crystal & system & method & remark & formation energy from the H-passivated site (charge 0) [eV] \\
\hline
N dangling bond with three Ga back bonds close to the interface of Si$_{3}$N$_{4}$ on (1$\bar{1}$00) GaN & 0.8 Å from interface 1 into the GaN, E$_{F}$ at GaN valence-band top, chemical potential from the isolated H$_{2}$ molecule & HISS & one site in one model; the carrier is trapped on other atoms nearby; not checked against measurements & 2.73 \\